First-principles data

At the r2SCAN meta-GGA level, S substituting for P (next to 1 Al and 3 Ga) in Ga7AlN6P2 (Cm) (1 in 4) shows a cell length a of 12.49 Å, a b lattice parameter of 3.331 Å, a lattice parameter c of 11.59 Å, a ⟨d_NN⟩ (dopant site, 4-fold coordination) of 2.327 Å and a volume change per atom of 0.769 %.
At the r2SCAN meta-GGA level, Y6P2As3Sb (C2/m) shows an elastic Debye temperature θ_D of 364.6 K.
According to DFT (PBEsol), the (010) surface of Hf3Pt2PdZnIn2 (Amm2) (6.4 Å film) has an electron work function of 4.36 eV.
According to DFT (PBEsol), Ti4Fe4Co3IrIn4 (P-43m, no. 215) has a formation energy per atom of -0.26 eV/atom.
At the r2SCAN meta-GGA level, Mg3Y3Zn2Al (P-62m, no. 189) shows a N(E) within ~0.2 eV of E_F of 0.496 states/eV per atom.
According to DFT-LDA, the As_Ge defect (9-fold site) in Sc3Ni4Ge4 (Immm, no. 71) (1 in 12) has a N(E) within ~0.4 eV of E_F of 0.553 states/eV per atom.
At the DFT (PBEsol) level, a neutral Al vacancy (site 3 of 8) in Al8PAs5Sb2 (Cm) (32-atom cell, from the pure elements) (remark: doubtful) shows an E_form of 3.91 eV.
According to OFR2, Mg2AuZn3 (R-3m) (remark: doubtful: it includes the strain energy of another functional's geometry) has a formation energy per atom of -0.26 eV/atom.